Relaxed structures from a DFT study of acetic acid adsorbed on bare tetragonal SrTiO3(001), SrO-ended

They can include metastable forms and reference structures, such as a clean host or a free molecule. Learned potentials proposed many of the starting structures, and made any amorphous part.

A slab (C2H4O58Sr24Ti16), relaxed in r2SCAN+rVV10 with the first 40 atoms held:
104
Lattice="11.0046 0 0 0 11.0046 0 0 0 29" pbc="T T F"
O 5.495 0.001 5
O 10.998 0.001 5
O 2.754 2.752 5
O 8.257 2.752 5
O 5.495 5.503 5
O 10.998 5.503 5
O 2.754 8.255 5
O 8.257 8.255 5
Sr 2.751 0.003 5.193
Sr 8.253 0.003 5.193
Sr 5.499 2.754 5.193
Sr 11.001 2.754 5.193
Sr 2.751 5.505 5.193
Sr 8.253 5.505 5.193
Sr 5.499 8.256 5.193
Sr 11.001 8.256 5.193
Ti 5.501 0.002 6.918
Ti 11.003 0.002 6.918
Ti 2.749 2.753 6.918
Ti 8.252 2.753 6.918
Ti 5.501 5.505 6.918
Ti 11.003 5.505 6.918
Ti 2.749 8.256 6.918
Ti 8.252 8.256 6.918
O 4.061 1.313 6.957
O 9.564 1.313 6.957
O 1.31 1.441 6.95
O 6.812 1.441 6.95
O 4.188 4.064 6.958
O 9.69 4.064 6.958
O 1.437 4.192 6.951
O 6.939 4.192 6.951
O 4.061 6.816 6.957
O 9.564 6.816 6.957
O 1.31 6.943 6.95
O 6.812 6.943 6.95
O 4.188 9.567 6.958
O 9.69 9.567 6.958
O 1.437 9.694 6.951
O 6.939 9.694 6.951
Sr 8.242 0.01 8.927
O 0.049 0.058 8.922
O 5.464 0.056 8.922
Sr 5.569 2.748 8.935
O 8.246 2.741 8.912
Sr 10.933 2.754 8.934
O 0.029 5.483 8.914
O 5.487 5.494 8.911
Sr 8.257 5.503 8.922
Sr 2.748 5.576 8.929
O 8.246 8.22 8.883
O 2.745 8.254 8.909
Sr 5.502 8.259 8.92
Sr 11.002 8.253 8.925
Sr 2.749 10.948 8.932
O 2.738 2.688 8.975
Ti 2.751 2.762 10.795
O 6.915 6.835 10.849
O 9.668 6.913 10.849
O 6.839 9.581 10.792
O 9.578 9.662 10.774
Ti 11 -0.001 10.947
O 6.909 1.344 10.9
O 9.671 1.424 10.893
O 1.347 4.066 10.938
O 6.837 4.092 10.871
O 4.067 4.162 10.889
O 9.582 4.174 10.863
Ti 0.001 5.497 10.935
Ti 5.507 5.505 10.915
O 1.414 6.846 10.878
O 4.162 6.928 10.874
Ti 2.75 8.286 10.93
Ti 8.253 8.263 10.865
O 1.336 9.598 10.865
O 4.078 9.68 10.866
Ti 5.496 0.004 10.962
Ti 8.254 2.753 10.951
O 1.438 1.365 11.089
O 4.141 1.441 11.073
Sr 8.258 5.53 12.627
Sr 5.544 8.255 12.625
Sr 10.966 8.252 12.632
Sr 8.25 10.95 12.641
Sr 5.534 2.791 12.736
Sr 2.771 5.619 12.657
Sr 10.973 2.722 12.753
O 8.255 2.785 12.844
O 5.529 5.532 12.82
O 10.968 5.535 12.831
O 2.747 8.274 12.838
O 8.254 8.269 12.791
O 5.624 10.838 12.814
O 10.854 10.835 12.796
Sr 2.721 10.974 12.81
O 2.894 3.169 13.104
C 2.649 2.614 14.332
O 1.653 1.756 14.372
O 3.994 1.821 14.588
H 1.724 4.321 15.262
C 2.609 3.694 15.422
H 3.509 4.317 15.403
H 3.923 1.42 15.46
H 2.511 3.248 16.413

A slab (C2H4O58Sr24Ti16), relaxed in r2SCAN+rVV10 with the first 40 atoms held:
104
Lattice="11.0046 0 0 0 11.0046 0 0 0 29" pbc="T T F"
O 5.495 0.001 5
O 10.998 0.001 5
O 2.754 2.752 5
O 8.257 2.752 5
O 5.495 5.503 5
O 10.998 5.503 5
O 2.754 8.255 5
O 8.257 8.255 5
Sr 2.751 0.003 5.193
Sr 8.253 0.003 5.193
Sr 5.499 2.754 5.193
Sr 11.001 2.754 5.193
Sr 2.751 5.505 5.193
Sr 8.253 5.505 5.193
Sr 5.499 8.256 5.193
Sr 11.001 8.256 5.193
Ti 5.501 0.002 6.918
Ti 11.003 0.002 6.918
Ti 2.749 2.753 6.918
Ti 8.252 2.753 6.918
Ti 5.501 5.505 6.918
Ti 11.003 5.505 6.918
Ti 2.749 8.256 6.918
Ti 8.252 8.256 6.918
O 4.061 1.313 6.957
O 9.564 1.313 6.957
O 1.31 1.441 6.95
O 6.812 1.441 6.95
O 4.188 4.064 6.958
O 9.69 4.064 6.958
O 1.437 4.192 6.951
O 6.939 4.192 6.951
O 4.061 6.816 6.957
O 9.564 6.816 6.957
O 1.31 6.943 6.95
O 6.812 6.943 6.95
O 4.188 9.567 6.958
O 9.69 9.567 6.958
O 1.437 9.694 6.951
O 6.939 9.694 6.951
Sr 2.823 0 8.929
O 5.503 0.003 8.908
Sr 8.195 0.001 8.933
O 2.735 2.734 8.911
O 8.301 2.711 8.922
Sr 5.506 2.754 8.92
Sr 10.998 2.821 8.936
Sr 2.75 5.509 8.921
O 5.47 5.503 8.883
Sr 8.261 5.494 8.927
O 10.996 5.503 8.912
Sr 0 8.185 8.934
O 2.723 8.282 8.914
Sr 5.499 8.253 8.925
O 8.303 8.301 8.921
O 10.944 11 8.974
Ti 0.01 0.003 10.795
O 6.822 4.087 10.792
O 4.077 4.171 10.845
O 6.911 6.826 10.779
O 4.161 6.924 10.848
Ti 5.531 0.002 10.93
O 1.411 1.315 10.893
O 6.929 1.327 10.872
O 4.176 1.418 10.875
Ti 2.751 2.759 10.915
O 1.333 4.085 10.872
O 9.59 4.165 10.894
Ti 5.51 5.505 10.866
O 1.423 6.831 10.868
O 9.677 6.926 10.893
Ti 2.743 8.256 10.936
Ti 8.249 8.251 10.947
O 1.308 9.601 10.939
O 6.839 9.589 10.863
O 4.088 9.674 10.873
Ti 8.255 2.747 10.963
Ti -0.001 5.506 10.952
O 9.695 1.397 11.072
O 9.611 9.699 11.085
Sr 5.5 2.796 12.626
Sr 2.777 5.509 12.628
Sr 8.198 5.502 12.642
Sr 5.498 8.218 12.633
Sr 2.865 0.022 12.658
Sr 0.037 2.786 12.738
O 2.78 2.784 12.82
O 8.086 2.879 12.814
O 0.025 5.505 12.844
O 5.511 5.504 12.791
O 8.083 8.109 12.796
O 2.783 8.223 12.831
Sr 10.97 8.226 12.753
O 5.518 11 12.838
Sr 8.219 10.976 12.81
O 0.413 0.146 13.105
C 10.863 10.907 14.334
O 10.005 9.909 14.372
O 10.07 1.246 14.589
H 1.566 9.982 15.263
H 1.559 0.762 15.407
C 0.937 10.865 15.425
H 9.667 1.173 15.46
H 0.491 10.765 16.415

A slab (C2H4O58Sr24Ti16), relaxed in r2SCAN+rVV10 with the first 40 atoms held:
104
Lattice="11.0046 0 0 0 11.0046 0 0 0 29" pbc="T T F"
O 5.495 0.001 5
O 10.998 0.001 5
O 2.754 2.752 5
O 8.257 2.752 5
O 5.495 5.503 5
O 10.998 5.503 5
O 2.754 8.255 5
O 8.257 8.255 5
Sr 2.751 0.003 5.193
Sr 8.253 0.003 5.193
Sr 5.499 2.754 5.193
Sr 11.001 2.754 5.193
Sr 2.751 5.505 5.193
Sr 8.253 5.505 5.193
Sr 5.499 8.256 5.193
Sr 11.001 8.256 5.193
Ti 5.501 0.002 6.918
Ti 11.003 0.002 6.918
Ti 2.749 2.753 6.918
Ti 8.252 2.753 6.918
Ti 5.501 5.505 6.918
Ti 11.003 5.505 6.918
Ti 2.749 8.256 6.918
Ti 8.252 8.256 6.918
O 4.061 1.313 6.957
O 9.564 1.313 6.957
O 1.31 1.441 6.95
O 6.812 1.441 6.95
O 4.188 4.064 6.958
O 9.69 4.064 6.958
O 1.437 4.192 6.951
O 6.939 4.192 6.951
O 4.061 6.816 6.957
O 9.564 6.816 6.957
O 1.31 6.943 6.95
O 6.812 6.943 6.95
O 4.188 9.567 6.958
O 9.69 9.567 6.958
O 1.437 9.694 6.951
O 6.939 9.694 6.951
Sr 2.807 0.007 8.931
O 2.69 2.709 8.924
O 8.259 2.735 8.91
Sr -0.001 2.821 8.93
Sr 5.492 2.753 8.923
O 0.012 5.502 8.913
Sr 2.741 5.498 8.925
O 5.538 5.503 8.884
Sr 8.25 5.503 8.921
Sr 0.001 8.187 8.937
O 2.689 8.298 8.922
Sr 5.508 8.254 8.919
O 8.265 8.28 8.915
O 5.505 11.002 8.909
Sr 8.18 11.003 8.931
O 0.069 11.001 8.975
O 6.827 4.076 10.848
O 4.077 4.191 10.789
O 4.192 6.93 10.776
Ti 10.992 11.003 10.795
O 6.92 1.325 10.876
O 4.177 1.432 10.855
O 9.698 1.424 10.891
Ti 8.248 2.749 10.917
O 1.311 4.065 10.905
O 9.568 4.186 10.864
Ti 5.49 5.497 10.866
Ti 11.002 5.497 10.95
O 1.422 6.826 10.893
O 6.936 6.83 10.855
O 9.679 6.933 10.869
Ti 2.752 8.243 10.944
Ti 8.259 8.248 10.932
O 6.817 9.581 10.881
O 4.057 9.693 10.87
O 9.584 9.709 10.919
Ti 5.468 11 10.931
Ti 2.745 2.739 10.966
O 1.406 1.296 11.09
O 1.291 9.599 11.081
Sr 5.499 2.78 12.631
Sr 2.803 5.495 12.644
Sr 8.225 5.497 12.629
Sr 5.504 8.2 12.629
Sr 10.968 2.773 12.729
Sr 8.133 11.002 12.661
O 5.478 0.004 12.838
O 8.224 2.785 12.819
O 2.92 2.887 12.814
O 5.485 5.507 12.791
O 10.969 5.506 12.844
O 2.922 8.116 12.796
Sr 0.017 8.203 12.765
O 8.229 8.228 12.832
Sr 2.775 10.932 12.812
O 10.583 0.136 13.1
C 0.131 10.9 14.331
O 0.984 9.899 14.377
O 0.928 1.236 14.58
H 9.425 9.984 15.263
H 9.434 0.766 15.395
H 1.334 1.165 15.45
C 10.054 10.869 15.42
H 10.499 10.775 16.411

A slab (C2H4O58Sr24Ti16), relaxed in r2SCAN+rVV10 with the first 40 atoms held:
104
Lattice="11.0046 0 0 0 11.0046 0 0 0 29" pbc="T T F"
O 5.495 0.001 5
O 10.998 0.001 5
O 2.754 2.752 5
O 8.257 2.752 5
O 5.495 5.503 5
O 10.998 5.503 5
O 2.754 8.255 5
O 8.257 8.255 5
Sr 2.751 0.003 5.193
Sr 8.253 0.003 5.193
Sr 5.499 2.754 5.193
Sr 11.001 2.754 5.193
Sr 2.751 5.505 5.193
Sr 8.253 5.505 5.193
Sr 5.499 8.256 5.193
Sr 11.001 8.256 5.193
Ti 5.501 0.002 6.918
Ti 11.003 0.002 6.918
Ti 2.749 2.753 6.918
Ti 8.252 2.753 6.918
Ti 5.501 5.505 6.918
Ti 11.003 5.505 6.918
Ti 2.749 8.256 6.918
Ti 8.252 8.256 6.918
O 4.061 1.313 6.957
O 9.564 1.313 6.957
O 1.31 1.441 6.95
O 6.812 1.441 6.95
O 4.188 4.064 6.958
O 9.69 4.064 6.958
O 1.437 4.192 6.951
O 6.939 4.192 6.951
O 4.061 6.816 6.957
O 9.564 6.816 6.957
O 1.31 6.943 6.95
O 6.812 6.943 6.95
O 4.188 9.567 6.958
O 9.69 9.567 6.958
O 1.437 9.694 6.951
O 6.939 9.694 6.951
Sr 8.263 0.001 8.928
Sr 2.747 0.059 8.934
Sr 0.002 2.747 8.928
O 2.734 2.748 8.909
Sr 5.504 2.748 8.92
O 8.237 2.763 8.891
Sr 2.742 5.448 8.926
O 0.034 5.528 8.916
O 5.492 5.521 8.905
Sr 8.256 5.496 8.92
Sr 5.552 8.257 8.925
O 8.246 8.259 8.906
Sr 10.948 8.257 8.934
O 0.055 10.957 8.931
O 5.481 10.981 8.913
O 2.699 8.291 8.973
O 6.922 1.334 10.843
O 9.666 1.423 10.802
O 6.835 4.088 10.849
O 4.08 4.179 10.85
O 9.588 4.164 10.841
Ti 2.745 8.257 10.816
Ti 5.499 0 10.926
O 1.423 1.331 10.909
O 4.178 1.43 10.862
Ti 2.749 2.748 10.933
Ti 8.262 2.74 10.883
O 1.334 4.088 10.883
Ti 5.503 5.496 10.906
Ti 11.002 5.501 10.935
O 6.907 6.843 10.863
O 4.152 6.936 10.893
O 9.65 6.905 10.858
Ti 8.249 8.252 10.917
O 6.836 9.588 10.871
O 4.07 9.659 10.95
O 9.593 9.657 10.877
O 1.425 6.856 10.972
Ti 0.004 11 10.977
O 1.36 9.565 11.114
Sr 8.239 0.025 12.647
Sr 5.527 2.756 12.637
Sr 8.241 5.471 12.63
Sr 10.972 2.751 12.657
Sr 2.785 5.467 12.667
Sr 5.545 8.233 12.669
O 5.547 0.049 12.816
Sr 2.807 0.08 12.77
O 10.838 0.13 12.823
O 2.793 2.783 12.822
O 8.256 2.751 12.801
O 5.522 5.473 12.811
O 10.938 5.464 12.824
O 8.239 8.234 12.824
Sr 10.875 8.215 12.75
O 3.028 8.041 13.061
H 2.476 8.352 13.802
O 0.968 8.792 14.88
O 2.249 10.601 15.124
C 1.246 9.908 15.417
H 10.546 0.039 15.911
C 0.281 10.443 16.45
H 10.762 9.638 16.963
H 0.79 0.087 17.16

A slab (C2H4O58Sr24Ti16), relaxed in r2SCAN+rVV10 with the first 40 atoms held:
104
Lattice="11.0046 0 0 0 11.0046 0 0 0 29" pbc="T T F"
O 5.495 0.001 5
O 10.998 0.001 5
O 2.754 2.752 5
O 8.257 2.752 5
O 5.495 5.503 5
O 10.998 5.503 5
O 2.754 8.255 5
O 8.257 8.255 5
Sr 2.751 0.003 5.193
Sr 8.253 0.003 5.193
Sr 5.499 2.754 5.193
Sr 11.001 2.754 5.193
Sr 2.751 5.505 5.193
Sr 8.253 5.505 5.193
Sr 5.499 8.256 5.193
Sr 11.001 8.256 5.193
Ti 5.501 0.002 6.918
Ti 11.003 0.002 6.918
Ti 2.749 2.753 6.918
Ti 8.252 2.753 6.918
Ti 5.501 5.505 6.918
Ti 11.003 5.505 6.918
Ti 2.749 8.256 6.918
Ti 8.252 8.256 6.918
O 4.061 1.313 6.957
O 9.564 1.313 6.957
O 1.31 1.441 6.95
O 6.812 1.441 6.95
O 4.188 4.064 6.958
O 9.69 4.064 6.958
O 1.437 4.192 6.951
O 6.939 4.192 6.951
O 4.061 6.816 6.957
O 9.564 6.816 6.957
O 1.31 6.943 6.95
O 6.812 6.943 6.95
O 4.188 9.567 6.958
O 9.69 9.567 6.958
O 1.437 9.694 6.951
O 6.939 9.694 6.951
O 0.057 0.049 8.93
O 5.484 0.027 8.913
Sr 8.258 0.002 8.925
Sr 5.55 2.747 8.926
O 8.248 2.748 8.907
Sr 10.948 2.753 8.931
O 0.033 5.476 8.918
O 5.492 5.489 8.905
Sr 8.257 5.51 8.919
Sr 2.747 5.561 8.925
O 8.237 8.242 8.892
Sr 0.002 8.266 8.931
O 2.736 8.256 8.908
Sr 5.505 8.258 8.92
Sr 2.744 10.951 8.937
O 2.698 2.715 8.973
Ti 2.745 2.749 10.816
O 6.926 6.827 10.85
O 9.681 6.933 10.842
O 6.831 9.581 10.844
O 9.573 9.676 10.801
Ti 5.499 0 10.925
O 6.926 1.329 10.872
O 4.161 1.439 10.942
O 9.68 1.436 10.881
Ti 8.25 2.752 10.919
O 6.819 4.074 10.861
O 4.061 4.163 10.891
O 9.566 4.188 10.861
Ti -0.001 5.505 10.935
Ti 5.506 5.506 10.906
O 1.426 6.827 10.881
O 4.172 6.918 10.852
Ti 2.751 8.257 10.932
Ti 8.263 8.264 10.884
O 1.333 9.586 10.901
O 4.089 9.666 10.863
Ti 0.003 0.006 10.976
O 1.336 4.059 10.982
O 1.447 1.354 11.113
Sr 8.246 5.532 12.635
Sr 5.527 8.245 12.634
Sr 8.241 10.972 12.645
Sr 5.546 2.769 12.673
Sr 10.88 2.788 12.746
Sr 2.785 5.538 12.665
Sr 10.978 8.252 12.663
O 8.238 2.775 12.825
O 5.525 5.531 12.811
O 10.94 5.549 12.826
O 2.788 8.226 12.822
O 8.256 8.256 12.802
Sr 2.811 10.922 12.778
O 10.839 10.875 12.823
O 5.543 10.96 12.816
O 3.029 2.963 13.06
H 2.478 2.648 13.8
O 0.977 2.188 14.867
O 2.254 0.38 15.139
C 1.245 1.073 15.412
H 10.514 10.973 15.864
C 0.256 0.539 16.424
H 10.75 1.347 16.944
H 0.74 10.87 17.128

A slab (C2H4O58Sr24Ti16), relaxed in r2SCAN+rVV10 with the first 40 atoms held:
104
Lattice="11.0046 0 0 0 11.0046 0 0 0 29" pbc="T T F"
O 5.495 0.001 5
O 10.998 0.001 5
O 2.754 2.752 5
O 8.257 2.752 5
O 5.495 5.503 5
O 10.998 5.503 5
O 2.754 8.255 5
O 8.257 8.255 5
Sr 2.751 0.003 5.193
Sr 8.253 0.003 5.193
Sr 5.499 2.754 5.193
Sr 11.001 2.754 5.193
Sr 2.751 5.505 5.193
Sr 8.253 5.505 5.193
Sr 5.499 8.256 5.193
Sr 11.001 8.256 5.193
Ti 5.501 0.002 6.918
Ti 11.003 0.002 6.918
Ti 2.749 2.753 6.918
Ti 8.252 2.753 6.918
Ti 5.501 5.505 6.918
Ti 11.003 5.505 6.918
Ti 2.749 8.256 6.918
Ti 8.252 8.256 6.918
O 4.061 1.313 6.957
O 9.564 1.313 6.957
O 1.31 1.441 6.95
O 6.812 1.441 6.95
O 4.188 4.064 6.958
O 9.69 4.064 6.958
O 1.437 4.192 6.951
O 6.939 4.192 6.951
O 4.061 6.816 6.957
O 9.564 6.816 6.957
O 1.31 6.943 6.95
O 6.812 6.943 6.95
O 4.188 9.567 6.958
O 9.69 9.567 6.958
O 1.437 9.694 6.951
O 6.939 9.694 6.951
O 0.057 0.049 8.93
O 5.484 0.027 8.913
Sr 8.258 0.002 8.925
Sr 5.55 2.747 8.926
O 8.248 2.748 8.907
Sr 10.948 2.753 8.931
O 0.033 5.476 8.918
O 5.492 5.489 8.905
Sr 8.257 5.51 8.919
Sr 2.747 5.561 8.925
O 8.237 8.242 8.892
Sr 0.002 8.266 8.931
O 2.736 8.256 8.908
Sr 5.505 8.258 8.92
Sr 2.744 10.951 8.937
O 2.698 2.715 8.973
Ti 2.745 2.749 10.816
O 6.926 6.827 10.85
O 9.681 6.934 10.842
O 6.83 9.581 10.845
O 9.572 9.677 10.801
Ti 5.499 0 10.925
O 6.927 1.329 10.871
O 4.162 1.44 10.941
O 9.681 1.437 10.881
Ti 8.25 2.752 10.919
O 6.819 4.073 10.861
O 4.06 4.164 10.89
O 9.565 4.189 10.861
Ti -0.001 5.505 10.935
Ti 5.506 5.506 10.906
O 1.426 6.827 10.881
O 4.173 6.919 10.852
Ti 2.751 8.257 10.932
Ti 8.263 8.264 10.884
O 1.333 9.586 10.901
O 4.089 9.666 10.863
Ti 0.003 0.006 10.976
O 1.336 4.059 10.982
O 1.447 1.353 11.112
Sr 8.246 5.532 12.635
Sr 5.527 8.245 12.634
Sr 8.241 10.972 12.645
Sr 5.546 2.769 12.673
Sr 10.88 2.788 12.746
Sr 2.785 5.538 12.665
Sr 10.978 8.252 12.663
O 8.238 2.775 12.824
O 5.525 5.531 12.811
O 10.939 5.549 12.826
O 2.788 8.226 12.822
O 8.256 8.257 12.802
Sr 2.81 10.923 12.779
O 10.838 10.875 12.823
O 5.542 10.961 12.816
O 3.029 2.964 13.06
H 2.478 2.649 13.8
O 0.979 2.19 14.866
O 2.252 0.38 15.139
C 1.244 1.074 15.411
H 10.511 10.976 15.86
C 0.253 0.541 16.422
H 10.747 1.35 16.942
H 0.735 10.871 17.126
